{"compound": "WSiGe", "space_group": "P3212", "method": "MS0", "ΔE_mix vs. P6222 WSi2 and P6222 WGe2 [meV/atom]": 27.56}